DFT results

- ferroelectric orthorhombic hafnium dioxide, H at an interstitial site next to H at an interstitial site, charge +1, spin 1/2, about C1 symmetry: DD-PBE0 on HSE06 geometries (remark: this charge is never the stable one; the electron may be partly the host's own) spin population summed over all H atoms 0.28 electrons, spin population summed over all Hf atoms 0.40 electrons, spin population summed over all O atoms 0.33 electrons
- beta-silicon nitride, Mg-on-Si substitution next to H at an interstitial site, charge 0, spin 1/2, about Cs symmetry: DD-PBE0 on HSE06 geometries spin population summed over all H atoms 0.00 electrons, spin population summed over all Mg atoms 0.00 electrons, spin population summed over all N atoms 1.00 electrons, spin population summed over all Si atoms 0.01 electrons
- silicon (Si), substitutional Pd dopant next to H at an interstitial site, charge 0, spin 1/2, about C1 symmetry: HSE06 spin population summed over all H atoms 0.02 electrons, spin population summed over all Pd atoms 0.18 electrons, spin population summed over all Si atoms 0.79 electrons
- sinoite (disilicon dinitride oxide), Si vacancy next to H at an interstitial site, charge -2, spin 1/2, about C1 symmetry: PBEsol on HSE06 geometries spin population summed over all H atoms 0.00 electrons, spin population summed over all N atoms 0.93 electrons, spin population summed over all O atoms 0.03 electrons, spin population summed over all Si atoms 0.04 electrons
- zircon-type hafnium orthosilicate, O vacancy next to H at an interstitial site, charge -2, spin 1/2, about C1 symmetry: HSE06 spin population summed over all H atoms 0.12 electrons, spin population summed over all Hf atoms 0.55 electrons, spin population summed over all O atoms 0.23 electrons, spin population summed over all Si atoms 0.10 electrons
- alpha-quartz silicon dioxide, Si vacancy next to H at an interstitial site, charge 0, spin 1/2, about C1 symmetry: DD-PBE0 on HSE06 geometries spin population summed over all H atoms 0.00 electrons, spin population summed over all O atoms 1.00 electrons, spin population summed over all Si atoms 0.00 electrons